We ran r2SCAN on CaTiSiGeO₇ in P1 and found that its formation energy is -2.91 eV per atom.

We ran HSE06 on Rb₃NiH₆ in Fm3̄m and found that its formation energy is -0.11 eV per atom.

When Ta₄NbW₅ in P4/mmm is calculated with PET-OMat-S (machine-learned potential), the formation energy is -0.08 eV per atom.

We ran r2SCAN on MnFeCo3Ni3 in Amm2 (remark: doubtful: it includes the strain energy of another functional's geometry) and found that its formation energy is -0.07 eV per atom.